Simulation summary

compound	symmetry	functional	lattice constant a [Å]	lattice constant c [Å]	density [g/cm³]	mean distance to the nearest neighbour [Å]	shortest distance between two atoms [Å]
Hf$_3$Rh$_2$NiGa$_3$ intermetallic	P-62m, no. 189	DFT-r2SCAN	7.136	3.291	11.54	2.610	2.474